DFT results

[DFT-r2SCAN] Ta13Nb2 (space group P42/mnm, no. 136): K0 = 200 GPa